Calculated properties

Task: estimate the r2SCAN+rVV10 result for (Al, Ta) co-doped BaTiO3 perovskite (1 Al and 1 Ta on Ti sites per 8 f.u.) (minimum-energy configuration among those sampled, fully optimized, Cm symmetry, a ≤ b ≤ c in pseudocubic notation) (remark: not checked against measurements; the cell is polar, so this may be a frozen ferroelectric's response; includes local shifts around the defects).
Answer: point-charge polarization with formal ionic charges 14.2 μC/cm2